First-principles data

According to DFT (r2SCAN), a (0001) slab of CsTiTa2S6 [P-62m] has a surface energy σ of 0.24 J m⁻².